Computed values

- rhombohedral Ag1 Co1 (R-3m, rhombohedral), Ni substituting for Ag, 1 out of 16: PBEsol density of states N(E) averaged over approximately E_F ± 0.4 eV 1.136 states/eV per atom, spin polarization ratio near the Fermi energy -73.18 %, total magnetization of the cell 27.56 Bohr magnetons, highest spin moment of any atom 1.778 Bohr magnetons
- MnP-type PdSi (Pnma, orthorhombic): PBE density of states N(E) averaged over approximately E_F ± 0.4 eV 0.263 states/eV per atom
- Zr2Rh (I4/mcm), Ni substituting for Rh, 1 in 8: r2SCAN density of states N(E) averaged over approximately E_F ± 0.4 eV 1.189 states/eV per atom
- hexagonal As2 Mg1 V1 (P6_3/mmc, hexagonal), Au substituting for Mg, 1 out of 8: PBE density of states N(E) averaged over approximately E_F ± 0.4 eV 0.424 states/eV per atom, spin polarization ratio near the Fermi energy -3.09 %, total magnetization of the cell 6.686 Bohr magnetons, highest spin moment of any atom 0.903 Bohr magnetons